Computed values

[ωB97X-D3(BJ)] gaseous Fe(dmbd)(CO)3⁺, doublet, cation of: tricarbonyl(2,3-dimethylbutadiene)iron: minimum Hirshfeld spin population on a single CO ligand = 0.01, highest Hirshfeld spin population on one carbonyl ligand = 0.02